With DFT (r2SCAN), we obtain for strontium calcium germanide (SrCaGe3) (Cmcm, No. 63) an ε″ (interband, 3 eV) of 13 and an ε″ (interband, 5 eV) of 6.7. With DFT (r2SCAN), we obtain for the La-Sc-Pt compound LaSc3Pt2 (Pmc21, No. 26) an ε″ (interband, 3 eV) of 8.3 and an ε″ (interband, 5 eV) of 11. With DFT (r2SCAN), we obtain for magnesium nickel phosphide (MgNi5P3) (Cmcm, No. 63) an ε″ (interband, 3 eV) of 9.5 and an ε″ (interband, 5 eV) of 6.9. Calculations on the Ba-Pd-Pt-Ga compound BaPdPtGa (R3m, No. 160) with DFT (r2SCAN) yield an ε″ (interband, 0.5 eV) of 89, an ε″ (interband, 0.75 eV) of 45, an ε″ (interband, 1 eV) of 28, an ε″ (interband, 1.25 eV) of 15, an ε″ (interband, 1.5 eV) of 11 and an ε″ (interband, 2 eV) of 8.9. Calculations on ZrNb3 (Immm) with DFT (r2SCAN) yield an ε″ (interband, 0.5 eV) of 81, an ε″ (interband, 0.75 eV) of 57, an ε″ (interband, 1 eV) of 49, an ε″ (interband, 1.25 eV) of 32, an ε″ (interband, 1.5 eV) of 21 and an ε″ (interband, 2 eV) of 14. Calculations on the Sr-Rh-Al compound SrRhAl6 (P4/mmm, No. 123) with DFT (r2SCAN) yield an ε″ (interband, 3 eV) of 13 and an ε″ (interband, 5 eV) of 5.9. With DFT (r2SCAN), we obtain for the Sc-Co-Ni compound Sc2CoNi3 (R-3m, No. 166) an ε″ (interband, 3 eV) of 12 and an ε″ (interband, 5 eV) of 8.6. With DFT (r2SCAN), we obtain for the Ba-In-Ga compound Ba2InGa3 (Cm, No. 8) an ε″ (interband, 3 eV) of 17 and an ε″ (interband, 5 eV) of 4.2. With DFT (r2SCAN), we obtain for the Mg-Rh-Ag compound Mg4Rh2Ag3 (P-3m1, No. 164) an ε″ (interband, 0.5 eV) of 91, an ε″ (interband, 0.75 eV) of 49, an ε″ (interband, 1 eV) of 34, an ε″ (interband, 1.25 eV) of 28, an ε″ (interband, 1.5 eV) of 19 and an ε″ (interband, 2 eV) of 10. With DFT (r2SCAN), we obtain for the Sr-Pt-Zn compound SrPt2Zn (R-3m, No. 166) an ε″ (interband, 3 eV) of 11 and an ε″ (interband, 5 eV) of 5.1. With DFT (r2SCAN), we obtain for the Y-Au-Zn compound YAu3Zn3 (R-3, No. 148) an ε″ (interband, 3 eV) of 14 and an ε″ (interband, 5 eV) of 5.9. Calculations on the Cr-Rh-Zn compound CrRh2Zn (P4/mmm, No. 123) with DFT (r2SCAN) yield an ε″ (interband, 0.5 eV) of 64, an ε″ (interband, 0.75 eV) of 51, an ε″ (interband, 1 eV) of 44, an ε″ (interband, 1.25 eV) of 37, an ε″ (interband, 1.5 eV) of 39 and an ε″ (interband, 2 eV) of 33. With DFT (r2SCAN), we obtain for scandium platinum silicide (Sc2PtSi2) (Immm, No. 71) an ε″ (interband, 0.5 eV) of 41, an ε″ (interband, 0.75 eV) of 26, an ε″ (interband, 1 eV) of 22, an ε″ (interband, 1.25 eV) of 22, an ε″ (interband, 1.5 eV) of 18 and an ε″ (interband, 2 eV) of 13. Calculations on vanadium nickel silicide (VNi15Si4) (P4/mmm, No. 123) with DFT (r2SCAN) yield an ε″ (interband, 0.5 eV) of 34, an ε″ (interband, 0.75 eV) of 49, an ε″ (interband, 1 eV) of 58, an ε″ (interband, 1.25 eV) of 65, an ε″ (interband, 1.5 eV) of 56 and an ε″ (interband, 2 eV) of 32. Calculations on hafnium zirconium aluminum nitride (Hf2ZrAlN) (Cmcm, No. 63) with DFT (r2SCAN) yield an ε″ (interband, 0.5 eV) of 29, an ε″ (interband, 0.75 eV) of 28, an ε″ (interband, 1 eV) of 19, an ε″ (interband, 1.25 eV) of 14, an ε″ (interband, 1.5 eV) of 15 and an ε″ (interband, 2 eV) of 18. Calculations on the Sc-Zr-Ni-Sn compound ScZr4Ni5Sn5 (R3m, No. 160) with DFT (r2SCAN) yield an ε″ (interband, 0.5 eV) of 14, an ε″ (interband, 0.75 eV) of 4.2, an ε″ (interband, 1 eV) of 2.6, an ε″ (interband, 1.25 eV) of 4.0, an ε″ (interband, 1.5 eV) of 13 and an ε″ (interband, 2 eV) of 19. With DFT (r2SCAN), we obtain for Sc4AuC2Bi (P-6m2, No. 187) an ε″ (interband, 3 eV) of 13 and an ε″ (interband, 5 eV) of 6.3. With DFT (r2SCAN), we obtain for LaPtIn (Pnma) an ε″ (interband, 0.5 eV) of 52, an ε″ (interband, 0.75 eV) of 52, an ε″ (interband, 1 eV) of 45, an ε″ (interband, 1.25 eV) of 36, an ε″ (interband, 1.5 eV) of 24 and an ε″ (interband, 2 eV) of 14. Calculations on the Ba-Mg-Pd-Zn compound BaMgPd2Zn2 (P-3m1, No. 164) with DFT (r2SCAN) yield an ε″ (interband, 3 eV) of 5.9 and an ε″ (interband, 5 eV) of 3.5. With DFT (r2SCAN), we obtain for the Y-Au-Zn compound YAu4Zn2 (I4/mmm, No. 139) an ε″ (interband, 0.5 eV) of 79, an ε″ (interband, 0.75 eV) of 42, an ε″ (interband, 1 eV) of 25, an ε″ (interband, 1.25 eV) of 19, an ε″ (interband, 1.5 eV) of 20 and an ε″ (interband, 2 eV) of 18. With DFT (r2SCAN), we obtain for the Ca-Au-In compound CaAuIn (Pnma, No. 62) an ε″ (interband, 3 eV) of 9.7 and an ε″ (interband, 5 eV) of 5.2. Calculations on TbNiGa (Pnma) with DFT (r2SCAN) yield an ε″ (interband, 3 eV) of 12 and an ε″ (interband, 5 eV) of 7.2. With DFT (r2SCAN), we obtain for the Sr-Ir-Cu-Sn compound Sr2Ir3CuSn4 (P-4m2, No. 115) an ε″ (interband, 0.5 eV) of 84, an ε″ (interband, 0.75 eV) of 59, an ε″ (interband, 1 eV) of 37, an ε″ (interband, 1.25 eV) of 25, an ε″ (interband, 1.5 eV) of 19 and an ε″ (interband, 2 eV) of 11. With DFT (r2SCAN), we obtain for the Ca-Zn-Al compound Ca2Zn2Al3 (C2/m, No. 12) an ε″ (interband, 3 eV) of 13 and an ε″ (interband, 5 eV) of 4.5. With DFT (r2SCAN), we obtain for calcium gold zinc silicide (Ca2AuZn4Si3) (P-4m2, No. 115) an ε″ (interband, 0.5 eV) of 22, an ε″ (interband, 0.75 eV) of 19, an ε″ (interband, 1 eV) of 19, an ε″ (interband, 1.25 eV) of 14, an ε″ (interband, 1.5 eV) of 14 and an ε″ (interband, 2 eV) of 15. Calculations on the Zr-Ni-Ga compound Zr4NiGa (I422, No. 97) with DFT (r2SCAN) yield an ε″ (interband, 3 eV) of 13 and an ε″ (interband, 5 eV) of 8.8. With DFT (r2SCAN), we obtain for the Zn-Al compound Zn6Al (P4/nbm, No. 125) an ε″ (interband, 3 eV) of 5.2 and an ε″ (interband, 5 eV) of 1.3. With DFT (r2SCAN), we obtain for ScAgAuGa (F-43m) an ε″ (interband, 0.5 eV) of 6.0, an ε″ (interband, 0.75 eV) of 19, an ε″ (interband, 1 eV) of 17, an ε″ (interband, 1.25 eV) of 42, an ε″ (interband, 1.5 eV) of 44 and an ε″ (interband, 2 eV) of 17. Calculations on Sc3Zr2Ag (P4/mmm) with DFT (r2SCAN) yield an ε″ (interband, 3 eV) of 11 and an ε″ (interband, 5 eV) of 4.9. Calculations on Sc3AuC (Pm-3m) with DFT (r2SCAN) yield an ε″ (interband, 0.5 eV) of 52, an ε″ (interband, 0.75 eV) of 27, an ε″ (interband, 1 eV) of 9.9, an ε″ (interband, 1.25 eV) of 7.9, an ε″ (interband, 1.5 eV) of 10 and an ε″ (interband, 2 eV) of 12. With DFT (r2SCAN), we obtain for Pt8Si (I4/mmm) an ε″ (interband, 0.5 eV) of 108, an ε″ (interband, 0.75 eV) of 67, an ε″ (interband, 1 eV) of 48, an ε″ (interband, 1.25 eV) of 35, an ε″ (interband, 1.5 eV) of 29 and an ε″ (interband, 2 eV) of 23. Calculations on hafnium silicide (Hf3Si2) (P4/mbm, No. 127) with DFT (r2SCAN) yield an ε″ (interband, 0.5 eV) of 52, an ε″ (interband, 0.75 eV) of 42, an ε″ (interband, 1 eV) of 25, an ε″ (interband, 1.25 eV) of 18, an ε″ (interband, 1.5 eV) of 18 and an ε″ (interband, 2 eV) of 19.